Q: What does PBEsol give for Zn₂K₃RbSe₄ in Cm, #8?
A: The conduction-band effective mass is 0.23 m_e.